First-principles data

Task: estimate the r2SCAN result for an ordered alloy with Y on 1 of 8 In sites in InP (F-43m) (neutral In7YP8 cell of symmetry F-43m) (remark: good to about 1 Å³).
Answer: volume change per Y atom relative to the pure host 11.9 Å3